compound	symmetry	system	theory	remark	result
GaSrSO₂	P4/mmm	-	r²SCAN	-	computed bandgap energy 0.00 eV
NbP	P6₃/mmc	started as NiAs type	GGA-PBEsol	-	formation energy -1.06 eV atom⁻¹
H₄MgCdO₄	C2/m	-	PBE+D3(BJ)	without LO-TO splitting	highest phonon wavenumber at q = 0 (without LO–TO splitting) 3728 cm^-1
MoTiN₂	P3̄m1	-	r²SCAN	doubtful: it includes the strain energy of another functional's geometry	formation energy -1.11 eV atom⁻¹
V₂In₂O₃S₃	C2	spins ferromagnetic	r²SCAN	-	electronic density of states near the Fermi level (within about 0.4 eV) 0.259 states/eV per atom; near-EF spin polarization 96.05 %; largest local spin magnetic moment μ_spin 1.870 μB
Pb₈S₃Se₅	Pm	-0.8% biaxial strain in the (001) plane	rev-vdW-DF2	doubtful: the gap is so narrow that the bands may be inverted	electron effective mass m* 0.13 mₑ
CdPbS₂	R3m	-	GGA-PBE	-	unit-cell edge length a 4.253 Å; c-axis lattice parameter 46.86 Å; density 5.208 g cm⁻³; mean distance to the closest neighbouring atom 2.665 Å; minimum first-shell distance around Pb 2.791 Å; largest Pb–ligand distance in the first coordination shell 3.092 Å
In₂NP	P3m1	-	GGA-PBE	without LO-TO splitting	highest phonon wavenumber at q = 0 (without LO–TO splitting) 468 cm^-1